Computed values

With DFT (PBE), we obtain for ordered MgSn₀.₅Si₀.₅N₂ (I-4, tetragonal) (+1.6% strain along [001], no Poisson relaxation) an average nearest-neighbor distance ⟨d_NN⟩ of 1.906 Å, a d_min(Mg–first shell) of 2.103 Å and a longest Mg–X distance (X = first-shell neighbor) of 2.143 Å.
With DFT (PBEsol), we obtain for Cu3In (P-3m1) (on the lattice of Ag3In) an average nearest-neighbor distance ⟨d_NN⟩ of 2.678 Å and a Cu-site bond length averaged over the 12 nearest neighbours of 2.902 Å.
With DFT (PBE), we obtain for Mg₇Mn (Fm-3m, cubic) (fixed Mg₇Ti cell) an average nearest-neighbor distance ⟨d_NN⟩ of 3.140 Å and a Mn-site bond length averaged over the 12 nearest neighbours of 3.140 Å.
With DFT (PBEsol), we obtain for Fe2PtPd3Ni2 (Amm2) (+3.6% uniaxial strain along [010], other dimensions held) an average nearest-neighbor distance ⟨d_NN⟩ of 2.591 Å, a d_min(Pd–first shell) of 2.594 Å and a longest Pd–X distance (X = first-shell neighbor) of 2.814 Å.
Calculations on α-cristobalite SiO₂ (P4₁2₁2, tetragonal) (+2% strain along [110], no Poisson relaxation) with DFT (PBEsol) yield an average nearest-neighbor distance ⟨d_NN⟩ of 1.620 Å, a d_min(Si–first shell) of 1.620 Å and a longest Si–X distance (X = first-shell neighbor) of 1.620 Å.
Calculations on TaHf₂C₃ (P-3m1, trigonal) (fixed TaNb₂C₃ cell) with DFT (PBEsol) yield an average nearest-neighbor distance ⟨d_NN⟩ of 2.212 Å and a Hf-site bond length averaged over the 6 nearest neighbours of 2.239 Å.
Calculations on TiVSi₄ (F222, orthorhombic) (biaxially strained by -3.6% in the (100) plane, cell otherwise fixed) with DFT (PBE) yield an average nearest-neighbor distance ⟨d_NN⟩ of 2.435 Å, a d_min(Ti–first shell) of 2.445 Å and a longest Ti–X distance (X = first-shell neighbor) of 2.669 Å.
Calculations on alpha-WP₂ ([010]–[001] shear strain: +6.75%) with DFT (PBEsol) yield an average nearest-neighbor distance ⟨d_NN⟩ of 2.369 Å, a d_min(P–first shell) of 2.186 Å and a longest P–X distance (X = first-shell neighbor) of 2.812 Å.
Calculations on TaWO₄ (P-6m2, hexagonal) (biaxially strained by +1.5% in the (0001) plane, cell otherwise fixed) with rVV10 yield an average nearest-neighbor distance ⟨d_NN⟩ of 2.096 Å, a d_min(W–first shell) of 2.100 Å and a longest W–X distance (X = first-shell neighbor) of 2.100 Å.
Calculations on a free-standing 2D crystal of ordered Ti₀.₅Zr₀.₅BiBr with DFT (PBE) yield an average nearest-neighbor distance ⟨d_NN⟩ of 2.786 Å, an out-of-plane distance between the outermost atoms of 4.169 Å, an a-axis length of 3.364 Å, a b lattice parameter of 6.821 Å and a Ti-site bond length averaged over the 8 nearest neighbours of 2.990 Å.
With DFT (PBE), we obtain for BaZnSbF (P4/nmm, tetragonal) (fixed BaZnAsF cell) an average nearest-neighbor distance ⟨d_NN⟩ of 2.651 Å and a Sb-site bond length averaged over the 4 nearest neighbours of 2.699 Å.
Calculations on ordered Nb₀.₇₅Ta₀.₂₅N (Pm-3m, cubic) (fixed Nb₃VN₄ cell) with DFT (PBE) yield an average nearest-neighbor distance ⟨d_NN⟩ of 2.184 Å and a Ta-site bond length averaged over the 6 nearest neighbours of 2.184 Å.
With DFT (PBEsol), we obtain for a free-standing 2D crystal of Hf₂ZrS₆ (isotropic in-plane strain of +2%) an average nearest-neighbor distance ⟨d_NN⟩ of 2.543 Å, an out-of-plane distance between the outermost atoms of 2.829 Å, a d_min(Zr–first shell) of 2.562 Å and a longest Zr–X distance (X = first-shell neighbor) of 2.568 Å.
With DFT (PBE), we obtain for Zr₃Al₃C₅ (P6₃/mmc, hexagonal) (-1.5% strain along [1-100], no Poisson relaxation) an average nearest-neighbor distance ⟨d_NN⟩ of 2.135 Å, a d_min(C–first shell) of 1.922 Å and a longest C–X distance (X = first-shell neighbor) of 2.374 Å.
Calculations on a sheet of SiSe2 with DFT (PBE) yield an average nearest-neighbor distance ⟨d_NN⟩ of 2.485 Å, an out-of-plane distance between the outermost atoms of 2.877 Å, an a-axis length of 3.510 Å and a Si-site bond length averaged over the 6 nearest neighbours of 2.485 Å.
Calculations on LaZnFeO4 (R3m) (on the lattice of LuZnFeO4) with DFT (PBEsol) yield an average nearest-neighbor distance ⟨d_NN⟩ of 1.928 Å and a La-site bond length averaged over the 6 nearest neighbours of 2.288 Å.